Simulation summary

HSE06 gives substitutional boron adjacent to substitutional sulfur in Si (in its lowest form at each charge) a defect relaxation volume in charge state +1 at E_F = E_VBM of -11.6 Å3, a defect relaxation volume in charge state +1 at E_F = E_CBM of -14.4 Å3, a gradient of formation energy against tensile biaxial strain, (001) plane, charge +1, p-type limit (E_F at VBM) of 89 meV/%, a lowest slope of formation energy vs. tensile strain among defect orientations, uniaxial stress along [110], charge +1, Fermi level at the valence band maximum of 2 meV/% and a strain coefficient of the formation energy (tension positive) for uniaxial loading along [110] with free lateral relaxation, most positive over orientations, charge +1, Fermi level at E_V of 81 meV/%.

HSE06 predicts that nitrogen at the oxygen position adjacent to interstitial hydrogen in α-quartz GeO2 (charge +1, spin 1/2, about C1 symmetry, nucleus: O with 2 Ge at 1.73 to 1.75 Å, 2.73 Å from the atom with the most spin) has a ¹⁷O isotropic hyperfine coupling constant of -8.04 MHz, an electron–nuclear dipolar coupling constant T for ¹⁷O (A∥ = A_iso + 2T) of -5.21 MHz, a ¹⁷O quadrupolar coupling constant C_Q of -7.44 MHz, a η_Q of 0.59, a Voronoi spin population of the atom of 0.027 electrons and a s-projected spin magnetization within the atom's PAW sphere of 0.001 electrons.

HSE06 gives Nb on Zr's site in monoclinic ZrO2 [P21/c] (charge -1, spin 1, about C1 symmetry, nucleus: O with 3 Zr at 2.14 to 2.22 Å and 1 Nb at 2.27 Å, 2.27 Å from the atom with the most spin) a ¹⁷O isotropic hyperfine coupling constant of 1.69 MHz, an electron–nuclear dipolar coupling constant T for ¹⁷O (A∥ = A_iso + 2T) of 1.02 MHz, a ¹⁷O quadrupolar coupling constant C_Q of -1.15 MHz, a η_Q of 0.45, a Voronoi spin population of the atom of 0.045 electrons and a s-projected spin magnetization within the atom's PAW sphere of -0.001 electrons.

G0W0@ωB97X-D3(BJ)//ωB97X-D3(BJ) gives gaseous GeCl3Br (name: bromotrichlorogermane) (remark: not checked against measurements) an IE of occupied level 8, numbered from the top with degenerate levels merged of 25.0 eV, an IE of occupied level 9, numbered from the top with degenerate levels merged of 25.6 eV and an IE of occupied level 10, numbered from the top with degenerate levels merged of 26.9 eV.

r2SCAN ΔSCF on HSE06 geometries gives an In atom (bonded to 4 O at 2.02 to 2.15 Å; 2.9 Å from the defect's centre; 2.5 Å into the amorphous InGa3Zn2O8 from the interface) at an O vacancy with added N (charge +4; spin moment 1 μB; at the interface) in a stack of amorphous HfO2/amorphous InGa3Zn2O8 heterostructure (remark: atoms' shifts narrowly missed their lab check; one small model of the interface; the mean of any spin-split line; includes a wider rearrangement of the stack; atoms move off their sites) a ΔE_B(In 3d) relative to the same atom in the defect-free system of 0.65 eV.

DD-PBE0 gives the fluorine-on-oxygen substitutional defect in amorphous indium-gallium-zinc oxide (In:Ga:Zn molar ratio of 1:4:1) (at an O site originally bonded to Ga at 1.82 Å, Zn at 1.96 Å, In at 2.08 Å) (remark: a learned potential made the glass; not checked against measurements; one site in one model) a Fermi level, counted upwards from the conduction band minimum, at which the ion takes two electrons and parts into a neutral O vacancy and a distant ion (charge +1) of -0.48 eV.

PBEsol ΔSCF on r2SCAN+rVV10 geometries gives a C atom (bonded to 3 H and Si; one of 6 alike) of intact adsorbed SiMe3(NHSiMe3) on F/a-HfO2 at 6.7 F atoms nm⁻² (coverage 0.84 per nm²) (remark: its lab check passed, but had no case like this; one small patch, and a learned potential made the glass; the surface is metastable, as it has a lower form) a C 1s binding energy (referenced to the vacuum level of the adsorbate-free surface, calibrated to one measured line) of 289.84 eV.

HSE06 on r2SCAN geometries gives an O atom (bonded to 4 In; 3.15 Å from the defect) at an O vacancy (charge +2; the missing O was bonded to 4 In and 1 Zn; nearest metals Zn at 2.3 Å, In at 2.4 Å, In at 2.4 Å, In at 2.5 Å and In at 2.8 Å) in amorphous ternary oxide containing indium and zinc in a mole ratio of 2 to 1 (remark: such values missed their lab check; a learned potential made the glass; includes a lasting rearrangement of the glass) an oxygen-17 quadrupolar coupling C_Q of 2.66 MHz.